{"formula": "CaGa2O4", "sg": "P21/c", "case": "(100) surface", "xc": "r2SCAN meta-GGA", "ionization potential [eV]": 6.0}
{"formula": "tetragonal PtNiS2", "sg": "P42/m, No. 84", "xc": "r2SCAN meta-GGA", "free path beyond which half of the heat is carried at 300 K by the Boltzmann equation in r2SCAN [nm]": 171.5, "share of the heat-carrying phonons' scattering that is by four-phonon collisions at 300 K by the Boltzmann equation in r2SCAN [%]": 6.6}
{"formula": "Tl3PbZrTe4I", "sg": "P21/c", "xc": "r²SCAN+rVV10", "density [g/cm³]": 7.42, "energy above competing phases [meV/atom]": 12, "cohesive energy [eV/atom]": 3.43}
{"formula": "AgMg2AlTe4", "sg": "Pmn21", "xc": "HSE06+D3", "computed band gap [eV]": 2.9}